Formula, Space group, System, Theory, Calculated smallest direct gap [eV]
ordered Hg₀.₅Zn₀.₅O, R3̄m, -, HSE03, 2.082
ordered MoSSe₀.₅Te₀.₅, Cm, -, HSEsol, 1.720
CaC2-type barium peroxide (1 0 0), -, 20.8 Å film, HSE12, 3.526
Zr4S7Se, Cm, "sheet, 2 layers", GW (G0W0@PBEsol), 1.956